Calculated properties

LiIO3 (space group P63), (10-10) surface, 14.0 Å film by PBEsol -> average nearest-neighbor distance 1.859 Å, z_max − z_min of the slab's atomic positions 14.23 Å, closest atom–atom distance 1.789 Å
La3NiSn(10-10) (space group #194), film 19.2 angstroms in thickness by r2SCAN -> average nearest-neighbor distance 2.891 Å, z_max − z_min of the slab's atomic positions 17.56 Å, closest atom–atom distance 2.515 Å
InNb2Ti2, (010) thin film, thickness: approx. 11 Å, indexing: ordered cell, substitution: Ga for outermost In by PBEsol -> average nearest-neighbor distance 2.676 Å, z_max − z_min of the atomic positions 8.738 Å, dNN between a substituted site and the rest of the film 2.691 Å
Ag4Au3Mg2(001) (space group #12), film 8.1 angstroms in thickness by r2SCAN -> average nearest-neighbor distance 2.770 Å, z_max − z_min of the slab's atomic positions 6.762 Å, closest atom–atom distance 2.693 Å
ScAg2InO4 (space group P-3m1), (11-20) surface, 8.1 Å film by HSE06 -> average nearest-neighbor distance 2.048 Å, z_max − z_min of the slab's atomic positions 6.629 Å, closest atom–atom distance 1.985 Å
As2BaCaCd(110) (space group #36), film 8.6 angstroms in thickness by HSE06 -> average nearest-neighbor distance 2.813 Å, z_max − z_min of the slab's atomic positions 7.698 Å, closest atom–atom distance 2.603 Å
CoNi4 (space group I4/m), (001) surface, 6.9 Å film by r2SCAN -> average nearest-neighbor distance 2.403 Å, z_max − z_min of the slab's atomic positions 5.199 Å, closest atom–atom distance 2.395 Å
AuMoV2(100) (space group #129), film 9.2 angstroms in thickness by r2SCAN -> average nearest-neighbor distance 2.548 Å, z_max − z_min of the slab's atomic positions 8.052 Å, closest atom–atom distance 2.397 Å
delafossite PdCoO2 (space group R-3m), (11-20) surface, 4.2 Å film by PBEsol -> average nearest-neighbor distance 1.856 Å, z_max − z_min of the slab's atomic positions 2.788 Å, closest atom–atom distance 1.803 Å
Ni3Sn(001) (space group #59), film 4.5 angstroms in thickness by r2SCAN -> average nearest-neighbor distance 2.461 Å, z_max − z_min of the slab's atomic positions 3.027 Å, closest atom–atom distance 2.409 Å
Hf5Ru4In (space group P4/mmm), (110) surface, 9.0 Å film by r2SCAN -> average nearest-neighbor distance 2.741 Å, z_max − z_min of the slab's atomic positions 7.053 Å, closest atom–atom distance 2.594 Å
TlNiO3 (thallium nickelate) (space group #62), (100) surface plane, film 10.6 angstroms in thickness by r2SCAN -> average nearest-neighbor distance 1.961 Å, z_max − z_min of the slab's atomic positions 9.864 Å, closest atom–atom distance 1.832 Å